DFT results

r2SCAN run on K2SnO3 in Pnma, gap: HSE06, wavelength: 589, thickness: 500 finished: computed Kane parameter E_p for the transition across the lowest direct bandgap = 0.64 eV